First-principles data

Q: What does PET-OMat-S (machine-learned potential) give for the SnNbTiHf (110) surface (space group P4mm) (12.3 Å thick film)?
A: The surface energy γ is 1.48 J/m².

Q: What does rVV10 give for a neutral vacancy on the S sublattice (V_S) (site 5 of 5) in TaZr₂Hf₂S₁₀ (space group P3̄m1) (45-site supercell)?
A: The mean density of states in a window of roughly ±0.4 eV centred on E_F is 0.389 states/eV per atom.